DFT results

V$_{2}$W$_{3}$ (R$\bar{3}$m)
functional: LDA+SOC
calculated band-gap energy: 0.00 eV

AlBNbTi$_{2}$ (P4/mmm)
functional: r²SCAN+SOC
calculated band-gap energy: 0.00 eV

AlGaSe$_{5}$ (I$\bar{4}$), at p = 1 GPa
functional: r2SCAN
calculated band-gap energy: 1.95 eV

PtSiTi (F$\bar{4}$3m), at p = 6 GPa
functional: SCAN+rVV10
calculated band-gap energy: 1.19 eV